Computed values

1. Si₃Ge (P-4m2) with a substitutional Al concentration of 2.5×10²⁰/cm³ (0.694% of Si lattice sites), ordered alloy, periodic array of neutral dopants, site beside 2 Si and 2 Ge, at the undoped r2SCAN lattice, site symmetry mm2: DFT-r2SCAN (remark: not checked against measurements; another form is close in energy, and other methods may prefer it) c-axis lattice strain upon cell relaxation 0.080 %, lattice strain perpendicular to the c axis upon cell relaxation 0.022 %, fractional lattice constant change divided by dopant number density 1.65 Å3, calculated strain-induced band-gap shift (dopant lattice strain only) 0.000 eV
2. P63mc 4H-SiC with 2.08% As occupancy of the Si sublattice (1.0×10²¹ cm⁻³), periodic array of neutral dopants, site beside 4 C (quasi-cubic), at the undoped r2SCAN lattice, site symmetry 3m: DFT-r2SCAN (remark: not checked against measurements; another form is close in energy, and other methods may prefer it) c-axis lattice strain upon cell relaxation 0.106 %, lattice strain perpendicular to the c axis upon cell relaxation 0.092 %, fractional lattice constant change divided by dopant number density 0.96 Å3, calculated strain-induced band-gap shift (dopant lattice strain only) -0.001 eV
3. P63mc 4H-SiC with 2.08% Sn occupancy of the C sublattice (1.0×10²¹ cm⁻³), periodic array of neutral dopants, site beside 4 Si (hexagonal), at the undoped r2SCAN lattice, site symmetry 3m: DFT-r2SCAN (remark: not checked against measurements; another form is close in energy, and other methods may prefer it) c-axis lattice strain upon cell relaxation 0.824 %, lattice strain perpendicular to the c axis upon cell relaxation 0.793 %, fractional lattice constant change divided by dopant number density 7.97 Å3, calculated strain-induced band-gap shift (dopant lattice strain only) 0.000 eV
4. 4H-SiC (P63mc) doped with 7.6×10²⁰ cm⁻³ Sn (1.56% of the C sublattice), periodic array of neutral dopants, site beside 4 Si (hexagonal), at the undoped r2SCAN lattice, site symmetry 3m: DFT-r2SCAN (remark: not checked against measurements; another form is close in energy, and other methods may prefer it) c-axis lattice strain upon cell relaxation 0.622 %, lattice strain perpendicular to the c axis upon cell relaxation 0.598 %, fractional lattice constant change divided by dopant number density 8.01 Å3, calculated strain-induced band-gap shift (dopant lattice strain only) 0.000 eV
5. P63mc 4H-SiC with 2.08% N occupancy of the C sublattice (1.0×10²¹ cm⁻³), periodic array of neutral dopants, site beside 4 Si (quasi-cubic), at the undoped r2SCAN lattice, site symmetry 3m: DFT-r2SCAN (remark: not checked against measurements; another form is close in energy, and other methods may prefer it) c-axis lattice strain upon cell relaxation -0.035 %, lattice strain perpendicular to the c axis upon cell relaxation -0.086 %, fractional lattice constant change divided by dopant number density -0.68 Å3, calculated strain-induced band-gap shift (dopant lattice strain only) -0.003 eV
6. ZnO (P63mc) with H on 2.78% of the O sites (1.2×10²¹ cm⁻³), periodic array of neutral dopants, at the undoped r2SCAN lattice, site symmetry 3m: DFT-r2SCAN (remark: not checked against measurements; another form is close in energy, and other methods may prefer it) c-axis lattice strain upon cell relaxation 0.147 %, lattice strain perpendicular to the c axis upon cell relaxation 0.054 %, fractional lattice constant change divided by dopant number density 0.72 Å3, calculated strain-induced band-gap shift (dopant lattice strain only) -0.005 eV
7. heavily gallium-doped Si₃Ge (P-4m2) with 4.17% silicon-site substitution (1.5×10²¹ cm⁻³), ordered alloy, periodic array of neutral dopants, site beside 2 Si and 2 Ge, at the undoped r2SCAN lattice, site symmetry mm2: DFT-r2SCAN (remark: not checked against measurements; another form is close in energy, and other methods may prefer it) c-axis lattice strain upon cell relaxation 0.155 %, lattice strain perpendicular to the c axis upon cell relaxation 0.124 %, fractional lattice constant change divided by dopant number density 0.89 Å3, calculated strain-induced band-gap shift (dopant lattice strain only) 0.007 eV
8. Si₃Ge (P-4m2) with a substitutional In concentration of 7.5×10²⁰/cm³ (2.08% of Si lattice sites), ordered alloy, periodic array of neutral dopants, site beside 2 Si and 2 Ge, at the undoped r2SCAN lattice, site symmetry mm2: DFT-r2SCAN (remark: not checked against measurements; another form is close in energy, and other methods may prefer it) c-axis lattice strain upon cell relaxation 0.392 %, lattice strain perpendicular to the c axis upon cell relaxation 0.246 %, fractional lattice constant change divided by dopant number density 3.91 Å3, calculated strain-induced band-gap shift (dopant lattice strain only) 0.012 eV
9. SnO2 (P42/mnm) with Cl on 2.08% of the O sites (1.1×10²¹ cm⁻³), periodic array of neutral dopants, at the undoped r2SCAN lattice, site symmetry mm2: DFT-r2SCAN (remark: not checked against measurements; another form is close in energy, and other methods may prefer it) c-axis lattice strain upon cell relaxation 0.620 %, lattice strain perpendicular to the c axis upon cell relaxation 0.801 %, fractional lattice constant change divided by dopant number density 6.44 Å3, calculated strain-induced band-gap shift (dopant lattice strain only) -0.253 eV
10. 4H-SiC (P63mc) with In on 2.08% of the Si sites (1.0×10²¹ cm⁻³), periodic array of neutral dopants, site beside 4 C (hexagonal), at the undoped r2SCAN lattice, site symmetry 3m: DFT-r2SCAN (remark: not checked against measurements; another form is close in energy, and other methods may prefer it) c-axis lattice strain upon cell relaxation 0.394 %, lattice strain perpendicular to the c axis upon cell relaxation 0.332 %, fractional lattice constant change divided by dopant number density 3.50 Å3, calculated strain-induced band-gap shift (dopant lattice strain only) -0.002 eV
11. P63mc 4H-SiC with 6.25% Ga occupancy of the Si sublattice (3.0×10²¹ cm⁻³), periodic array of neutral dopants, site beside 4 C (hexagonal), at the undoped r2SCAN lattice, site symmetry 3m: DFT-r2SCAN (remark: not checked against measurements; another form is close in energy, and other methods may prefer it) c-axis lattice strain upon cell relaxation 0.625 %, lattice strain perpendicular to the c axis upon cell relaxation 0.313 %, fractional lattice constant change divided by dopant number density 1.38 Å3, calculated strain-induced band-gap shift (dopant lattice strain only) -0.015 eV
12. 4H-SiC (P63mc) with Bi on 6.25% of the Si sites (3.0×10²¹ cm⁻³), periodic array of neutral dopants, site beside 4 C (quasi-cubic), at the undoped r2SCAN lattice, site symmetry 3m: DFT-r2SCAN (remark: not checked against measurements; another form is close in energy, and other methods may prefer it) c-axis lattice strain upon cell relaxation 1.653 %, lattice strain perpendicular to the c axis upon cell relaxation 1.425 %, fractional lattice constant change divided by dopant number density 4.96 Å3, calculated strain-induced band-gap shift (dopant lattice strain only) -0.009 eV
13. ZnO (hexagonal, P63mc) with 2.78% Ta occupancy on the Zn site (1.2×10²¹ cm⁻³), periodic array of neutral dopants, at the undoped r2SCAN lattice, site symmetry 3m: DFT-r2SCAN (remark: not checked against measurements) c-axis lattice strain upon cell relaxation 2.003 %, lattice strain perpendicular to the c axis upon cell relaxation -0.057 %, fractional lattice constant change divided by dopant number density 5.35 Å3, calculated strain-induced band-gap shift (dopant lattice strain only) -0.053 eV